When a surface Ir atom (bonded to H and 9 Ir; level with the adsorbate-free surface's top heavy atom; one of 3 alike) beside reacted B2H6 (split into B2H3 (on Ir) and 3 × H (on Ir)) on bare (111)-oriented iridium surface (surface coverage 0.98 nm⁻²) is calculated with r2SCAN on r2SCAN+rVV10 geometries (remark: other products may be lower), the Q_Bader of Ir (ground state) is -0.03 e and the Bader charge on Ir in the core-hole state, including the charge of the hole is -0.18 e.